First-principles data

compound & case & theory & remark & net growth per cycle of molybdenum at a deposition temperature of 100 °C [atoms/nm²] \\
\hline
Mo thermal ALD on Mo(110) (precursor: Mo(C6H5C2H5)2, reactant: N$_{2}$H$_{4}$) & doses: 10 Pa for 2 s then 100 Pa for 10 s, with 5 s purges, PhEt: ethylbenzene & a mean-field microkinetic model on r²SCAN+rVV10//rev-vdW-DF2 (worse than guessing on published processes) & this model missed its lab check; the model has no sink for the precursor's carbon, so any that stays limits growth; saturation is unsure, as dense layers rebuild the surface; no growth of Mo, with solid MoN favoured; that may be false, as this functional puts deposition too far uphill; not yet steady & 0.00 \\